{"formula": "TiRu (110) deposited on hexagonal molybdenum ditelluride (0001)", "xc": "r2SCAN+rVV10 with HSE06 band edges", "remark": "this method failed a lab check: a barrier's change between two metals on one substrate", "Schottky barrier Φn [eV]": 0.31, "Schottky barrier Φp [eV]": 0.90}
{"formula": "amorphous SiO2/largely crystalline HfO2 with an oxide layer of 75% Nd and 25% Dy", "xc": "r2SCAN with HSE06's opening", "remark": "a learned potential made the glass; 4f levels left out", "theoretical energy gap of the slab [eV]": 4.940}
{"formula": "P-31m BaSb2O6(11-20) on F-43m LiAlSi(100)", "xc": "r2SCAN+rVV10", "work of separation (WoS) [J m⁻²]": 2.72, "minimum distance across the interface d_min [Å]": 1.61, "dipole-induced potential shift at the interface [eV]": 0.48}
{"formula": "dicopper tin trisulfide (010)/HgCdTe2 (100) [zincblende (110)] heterojunction", "xc": "r2SCAN+rVV10 with HSE06 band edges", "valence-band edge of the film above that of the substrate [eV]": -0.26, "conduction-band edge of the film above that of the substrate [eV]": -0.09}
{"formula": "Pt_Mo at the MoSi2(110)/Si(111) interface", "case": "0.49×10¹⁴ per cm²", "xc": "r2SCAN meta-GGA", "remark": "another sort of site lies lower; a nearly equal site gives another shift; an idealized interface; this method failed its lab check", "electron Schottky barrier height shift, doped minus undoped [eV]": -0.09}
{"formula": "cadmium germanium arsenide (110)/cadmium silicon arsenide (110) heterojunction", "xc": "r2SCAN+rVV10 with dielectric-dependent hybrid r2SCAN band edges", "remark": "not checked against measurements", "valence-band edge of the film above that of the substrate [eV]": 0.26, "conduction-band edge of the film above that of the substrate [eV]": -0.83}
{"formula": "P-3m1 PdTe2(0001) on Fdd2 TiP2S6(110)", "xc": "r2SCAN+rVV10", "remark": "this method failed a lab check: work of separation", "work of separation (WoS) [J m⁻²]": 0.24}
{"formula": "AgMg (110)/diamond-type carbon (110) stack", "xc": "r2SCAN+rVV10 with HSE06 band edges", "Schottky barrier Φn [eV]": 4.05}
{"formula": "tantalum (100)/titanium carbide (100)", "xc": "r2SCAN+rVV10", "work of separation (WoS) [J m⁻²]": 3.57, "minimum distance across the interface d_min [Å]": 2.20, "work function difference (film minus the substrate) [eV]": -0.82}
{"formula": "bilayer with MoSTe on top of tungsten diselenide", "xc": "r2SCAN+rVV10", "binding energy Eb [meV Å⁻²]": 17.87, "interfacial distance [Å]": 3.741, "interface dipole (ID) [eV]": -0.072}
{"formula": "Pt3Si on Ge(111)", "xc": "r2SCAN with HSE06 band edges", "Schottky barrier Φn [eV]": 0.72, "Schottky barrier Φp [eV]": -0.07}
{"formula": "Y0.8Sc0.2O0.91N0.39/4H-SiC stack", "xc": "r2SCAN meta-GGA", "remark": "a learned potential made the glass", "insulator density [g/cm^3]": 4.693, "high-frequency dielectric constant of the insulator": 4.667}
{"formula": "monolayer PtSe2 on VS2", "xc": "r2SCAN+rVV10 with HSE06 band edges", "remark": "this method failed a lab check: a barrier's change between two contacts, against spectra", "Schottky barrier Φn [eV]": 1.208, "Schottky barrier Φp [eV]": 0.533}
{"formula": "Ir2Si on AlGaN2(10-10)", "xc": "r2SCAN meta-GGA", "interface energy E_int [J m⁻²]": 1.40}
{"formula": "S in place of Si at the interface of NiSi2(110) on Si(110)", "case": "1.59×10¹⁴ per cm²", "xc": "r2SCAN meta-GGA", "remark": "an idealized interface; this method failed its lab check", "barrier height for electrons (ΦB,n) [eV]": 0.24, "ΦBp [eV]": 0.54}
{"formula": "platinum silicide (011)/thallium indium diselenide (110)", "xc": "r2SCAN+rVV10", "minimum distance across the interface d_min [Å]": 2.41, "dipole-induced potential shift at the interface [eV]": 1.42}